First-principles data

With DD-RSH-CAM, we obtain for interstitial Pd in Al7BN8 (space group Cm) (an ordered alloy) (remark: a lower state may be missing; this method missed its lab check on levels) an emission bandwidth at room temperature for electron capture by a center of charge +1 of 0.67 eV.
Calculations on the breaking of the Ta-O bond in a cluster model of Ta2O5, TaO(OH)2-OTaO(OH)2, on reaction with HF2⁻ in the aqueous phase (pathway with the entering group first bound to the metal, at 1 M etchant with 6 more explicit waters) with ωB97M-V/SMD//B3LYP-D4 (remark: this method missed its lab check; includes the metal's uptake of water; the metal may hold too few waters; forms with a further bridge, which can be much lower, were left out) yield a free energy of the pre-reaction complex with respect to the isolated reactants at 25 °C of -113.1 kJ mol⁻¹, an activation free energy from the separated reactants to the first transition state (Ta–F bond formation) at 25 °C of -70.8 kJ mol⁻¹, a ΔG(INT1) at 25 °C relative to separated reactants (scissile bond intact, incoming non-water ligand coordinated to the metal) of -133.7 kJ mol⁻¹, a Gibbs free energy of TS2 (Ta–F bond formation and 2 H transfers) relative to the separated reactants at 25 °C of -94.3 kJ mol⁻¹, a Gibbs energy of the 2nd intermediate with respect to the infinitely separated reactants at 25 °C (bond retained, new group other than water coordinated to the metal) of -172.0 kJ mol⁻¹ and a ΔG(TS3, H transfer) vs. separated reactants at 25 °C of -129.1 kJ mol⁻¹.
With ωB97X-D3(BJ), we obtain for gaseous Co(CO)(NO)(PMe3) (name: carbonyl(nitrosyl)(trimethylphosphine)cobalt) a zero-point energy of 3.547 eV.
Calculations on Hf(CH3O)(CH3) adsorbed on Si-terminated HfSi(210) (axes b < c < a) with rev-vdW-DF2 yield a total net Bader charge summed over the adsorbate atoms of 0.04 e, an adsorbate-induced work function change, one adsorbate per 1.07 nm² of -0.93 eV and a highest harmonic vibrational frequency of the adsorbate of 2979 cm^-1.
With r2SCAN on r2SCAN+rVV10 geometries, we obtain for one Ar atom in amorphous phase of Na2Si2O5 (most stable location in one simulation box, center-to-nearest-atom distance in undisturbed glass: 2.26 Å, shortest contact: Ar···Na 2.73 Å) (remark: not checked against measurements; a learned potential made the glass; bonds of the glass change) a gas insertion energy E_ins (w.r.t. the free gas, negative for binding) of 0.26 eV.
With DD-r2SCAN, we obtain for interstitial Ta in alpha-Al2O3 (space group R-3c) (net spin 1 μB at charge +2 and 2 μB at charge +1) (remark: one charge is never the lowest (negative U); such values missed their lab check) an Eem for electron capture at q = +2 (vertical, if radiative) of 2.70 eV, a vertical photoionization energy for electron emission from charge state +1 of 5.02 eV, a vertical transition energy for radiative hole capture, initial charge state +1 of 5.13 eV and a vertical hole photoionization energy of the defect in charge state +2 of 7.45 eV.
With r2SCAN meta-GGA, we obtain for a Si dangling bond (backed by two Si and one O) with added O near the interface of HfO2/SiO2 on Si(001) (0.6 Å into the Si from interface 1, the upper (001) face of Si against SiO2) (remark: one site in one model; a lower structure may be missing; the passivant also bonds to other atoms; the defect moves or rebonds away from this site; the same calculation in HSE06 missed its lab check) a trap energy ET − EV for the +1/-1 transition, referenced to the Si valence band of 0.61 eV.
With r2SCAN meta-GGA, we obtain for an O atom (bonded to 3 Ga at 1.85 to 1.98 Å) in non-crystalline In-Ga oxide of metal composition In:Ga = 1:5 (defect-free, melt-quenched sample 5) (remark: such values missed their lab check; a learned potential made the glass) a nuclear quadrupole coupling constant C_Q of ¹⁷O of 5.57 MHz and an EFG tensor asymmetry of 0.13.